DFT results

A Zn atom (neighbours O at 1.94, 1.97 and 2.00 Å; H at 1.63 Å; nearest metal Zn at 2.83 Å; 1.63 Å from the defect) at interstitial H (charge -1; as H on metal; nearest metals Zn at 1.6 Å, In at 2.1 Å, Zn at 2.6 Å, Zn at 2.7 Å and Zn at 3.1 Å) in amorphous In-Ga-Zn oxide (In:Ga:Zn = 3:1:2) was studied in HSE06 on r²SCAN geometries (remark: such values missed their lab check; a learned potential made the glass; usually not the lowest form at this charge), where its ⁶⁷Zn C_Q equals -13.4 MHz and its EFG tensor asymmetry equals 0.48.
Within ωB97M-V//PBE0-D3(BJ), the gas-phase reaction GeH3(NCO) → GeH3 + NCO (remark: not checked against measurements) is found to have a BDE at 298 K of 401.3 kJ mol⁻¹, a reaction free energy at 298 K and 1 bar of 359 kJ mol⁻¹, a reaction free energy at 500 K and 1 bar of 328 kJ mol⁻¹ and a reaction free energy at 700 K and 1 bar of 297 kJ mol⁻¹.
the intermediate in the aqueous cleavage of the Si-O bond of Si(CH3)(OH)2-OSiH3 (a cluster model of a low-k organosilicate) by acid hydrolysis with H3O⁺ (3 further explicit waters, etchant at 1 mol/L, associative path; at this point: adduct) was studied in ωB97M-V/SMD//B3LYP-D4, where its Si(central)–O(leaving) Wiberg index equals 0.43, its IAO-derived charge of the silicon center equals 1.79 e and its leaving-oxygen IAO charge equals -0.85 e.
Within ωB97M-V//ωB97X-D3(BJ), the gas-phase fragmentation Al(CF3)⁺ → CF3⁺ + Al (remark: not checked against measurements) is found to have an energy of dissociation at 0 K of 3.51 eV.
Within r²SCAN with spin–orbit coupling, Sc2RuIn (P4/mmm) (r2SCAN structure) is found to have a ballistic conductance per unit area across the (001) plane of 0.473 ×10¹⁵ S/m², a ballistic conductance per unit area across the (100) plane of 0.304 ×10¹⁵ S/m², a ballistic conductance per unit area across the (110) plane of 0.341 ×10¹⁵ S/m², a ballistic conductance per unit area across the (101) plane of 0.379 ×10¹⁵ S/m² and a ballistic conductance per unit area across the (111) plane of 0.380 ×10¹⁵ S/m².
Within HSE06 on r²SCAN geometries, a Zn atom (bonded to 4 O; 2.71 Å from the defect) at interstitial H (charge -1; as a hydroxyl; nearest metals Zn at 2.5 Å, Zn at 2.5 Å, Zn at 2.7 Å, In at 2.9 Å and Zn at 3.1 Å) in amorphous indium-zinc oxide (1:2 In:Zn) (remark: such values missed their lab check; a learned potential made the glass; it may ionize in a larger cell; metals trap two of the electrons, and in HSE06 such forms are almost never as stable as charge +1; includes a lasting rearrangement of the glass) is found to have a ⁶⁷Zn C_Q of -23.1 MHz.
Within scalar-relativistic r²SCAN, the isolated neutral H–La diatomic system (pair energy minus the sum of the isolated-atom energies, lowest state found) (remark: not checked against measurements) is found to have a pair potential V(r) at r = 0.25 Å of 746.7 eV, a pair potential V(r) at r = 0.3 Å of 499.9 eV, a pair potential V(r) at r = 0.35 Å of 348.6 eV and a pair potential V(r) at r = 0.4 Å of 252.8 eV.
Within LDA, polar o-HfO2 with 12.5% of the cations replaced by Al and 3.12% of the O sites left vacant as compensation ((111) film, in-plane biaxial strain 0%, a single quasi-random Hf28Al4O62 configuration) (remark: not checked against measurements; a more distorted form of the stress-free polar phase is lower) is found to have an εr^S (static, mean) of 22.1, a static relative permittivity εr along the film normal at constant strain of 23.8, a tr(ε∞)/3 of 4.91, an εa at fixed strain (static, long axis) of 18.4, a constant-strain static dielectric constant, b-axis component of 23.1 and a static dielectric constant along the polar c axis at fixed strain of 24.9.
Within HSE06, scandium replacing tin in cassiterite (tin(IV) oxide) is found to have a closest scandium–oxygen distance, charge state +1 of 1.97 angstrom, a displacement of Sc from the lattice site in charge state +1 of 0.30 angstrom, a closest scandium–oxygen distance, charge state 0 of 2.01 angstrom and a displacement of Sc from the lattice site in charge state 0 of 0.15 angstrom.
Within r²SCAN + harmonic transition-state theory, O vacancy in the vicinity of the a-In2O3/a-HfO2 interface (0.5 Å into the amorphous In2O3 from interface 2, total charge +1, reaction: H in the O vacancy → the vacancy + H on a nearby anion) (remark: one path at one site in one model; only H's modes are counted; no tunnelling; not checked against measurements) is found to have a hydrogen/deuterium rate ratio of the forward reaction at 125 °C of 1.9 and a hydrogen/deuterium rate ratio of the forward reaction at 400 °C of 1.6.
Within scalar-relativistic Hartree-Fock, an isolated pair of neutral S and Ca atoms (lowest electronic state found, relative to the separate atoms) (remark: not checked against measurements) is found to have a pair potential V(r) at r = 1 Å of 86.22 eV, a pair potential V(r) at r = 1.1 Å of 56.65 eV, a pair potential V(r) at r = 1.2 Å of 38.53 eV, a pair potential V(r) at r = 1.3 Å of 26.59 eV, a pair potential V(r) at r = 1.4 Å of 18.65 eV and a pair potential V(r) at r = 1.5 Å of 13.09 eV.
a free-standing (0001) film of 8 cation layers cut from layered hexagonal (P63/mmc) ZnO (3.4 x 3.4 x 4.4 Å reference cell for hkl, uncovered surfaces) was studied in r²SCAN+rVV10 (remark: this method missed its lab check), where its deviation of the cation interplanar spacing d_1,2 from its bulk value (planes indexed from the surface, averaged over the two film surfaces) equals -2.2 %, its deviation of the cation interplanar spacing d_2,3 from its bulk value (planes indexed from the surface, averaged over the two film surfaces) equals 0.6 %, its deviation of the cation interplanar spacing d_3,4 from its bulk value (planes indexed from the surface, averaged over the two film surfaces) equals -0.1 % and its deviation of the cation interplanar spacing d_4,5 from its bulk value (planes indexed from the surface, averaged over the two film surfaces) equals 0.2 %.
Within r²SCAN + one-dimensional multiphonon theory with HSE06 coupling, a substitutional ruthenium dopant in cubic diamond (carbon) (total magnetization (μB): 0 for q = 0, 1 for q = -1) (remark: one charge would lose its carrier to a band; the carrier changes its orbital on the way; such values missed their lab check badly, and real capture can be far faster) is found to have a direct multiphonon electron capture cross-section at room temperature, charge state 0 of 8e-17 cm².
Within ωB97X-D3(BJ), gaseous SnCl4(PH3)⁻ (doublet, anion of: tetrachloro(phosphine)tin) is found to have a minimum Sn–Cl distance between central atom and ligand of 2.398 angstrom, a maximum Sn–Cl distance (central atom to ligand) of 2.508 angstrom, a d(Sn–P) of 3.208 angstrom, a minimum Cl-Sn-Cl angle of 98 deg, a θ_max(Cl–Sn–Cl) of 152 deg and a smallest Cl–Sn–P valence angle of 71 deg.
Randomly distributed O interstitials in tantalum disilicide (TaSi2) (P6222) (c = 5.8/100 per lattice site, no phonons, direction-averaged) was studied in LDA + Kubo-Greenwood on PBEsol geometries (remark: not checked against measurements; the interstitials may not be on their most stable site; another site could change it twofold or more), where its residual resistivity ρ0 equals 196 μΩ cm and its residual electrical resistivity normalized by defect concentration equals 34 μΩ cm per % of sites.
Within PBEsol, the band of the bend of NH bonded to Al and Hf (the higher in wavenumber of 2 such; one mode per cell) at the reacting site after the step N-H* + HfCl4 → N-HfCl3* + HCl on AlN(10-10) fully covered with Al–NH2 and N–H groups (one adsorbate per top-layer Al or N) (in-plane cell area of 0.9 nm²) (remark: not checked against measurements; the product may have lower forms; rough, from few k-points) is found to have a per-cell infrared absorption intensity summed over x and y in the surface plane of 280 km/mol.